Calculated properties

crystal & functional & remark & result \\
\hline
tetragonal BaSrTi2O6(100) [perovskite (110)] deposited on cubic SrTiO3(110), coincidence cell 2 & r2SCAN+rVV10 & - & work of separation 2.96 J/m²; shortest distance across 1.99 Å; interface dipole -0.157 eV \\
P63/mmc Hf(10-11) on Cmc21 Ag2GeS3(010) & r2SCAN+rVV10 & this method failed a lab check: work of separation & work of separation 3.68 J/m² \\
P63/mmc YCuO2(10-10) on R-3m NaErS2(0001) & r2SCAN+rVV10 & - & work of separation 0.376 J/m²; shortest distance across 2.23 Å; interface dipole 0.598 eV \\
P212121 KAs(001) on Pm-3m BaSnO3(100) & r2SCAN+rVV10 & - & work of separation 1.07 J/m²; shortest distance across 2.63 Å; interface dipole -2.13 eV \\
C2/m Lu2Si2O7(110) on Fm-3m Ar(111) & r2SCAN+rVV10 & - & work of separation 0.125 J/m²; shortest distance across 3.08 Å; interface dipole 0.213 eV \\
tetragonal BaMoO4(112) deposited on rhombohedral Bi2Se3(0001) & r2SCAN+rVV10 & - & work of separation 0.395 J/m²; shortest distance across 2.31 Å; interface dipole -0.345 eV \\
F-43m ZnSe(110) on P-1 Nb2Se9(010) & r2SCAN+rVV10 & - & work of separation 0.367 J/m²; shortest distance across 2.44 Å; interface dipole 0.225 eV \\
cubic LaMg(111) deposited on rhombohedral B13C2(0001) & r2SCAN+rVV10 & - & work of separation 4.37 J/m²; shortest distance across 2.38 Å; contact potential -2.84 eV \\
trigonal BaMg2As2(10-11) deposited on TiO2(100) [P4_2/mnm] & r2SCAN+rVV10 & - & work of separation 0.657 J/m²; shortest distance across 2.01 Å; interface dipole -1.52 eV \\
P4/nmm SrHCl(101) on Fd-3m Ge(100), fit 2 & r2SCAN+rVV10 & - & work of separation 0.703 J/m²; shortest distance across 1.64 Å; interface dipole -1.21 eV \\
tetragonal TiAlN2(001) [rock salt (100)] deposited on cation-ordered rock-salt Li3NbO4(100) & r2SCAN+rVV10 & this method failed a lab check: work of separation & work of separation 2.90 J/m² \\
α-Al(111) deposited on Cu3Au-type PaIr3(111) & r2SCAN+rVV10 & - & work of separation 4.13 J/m²; shortest distance across 2.53 Å; contact potential -0.269 eV \\